The (100) face of orthorhombic Ir2Co [Immm, no. 71] (6.7 Å thick layer) was studied in DFT (PBE), where its electron work function equals 4.6 eV.
Within r2SCAN+SOC, the (001) surface of monoclinic HfO2 [P21/c] (13.2 Å film) is found to have an ionisation energy of 7.4 eV.